PdCuSr₂O₄ in P2₁/m was studied in r2SCAN meta-GGA, where its computed band gap equals 0.6 eV.
Within GW (G0W0@r2SCAN), Be₂LiNa₂RbF₈ in P3̄m1 is found to have a computed band gap of 12.4 eV.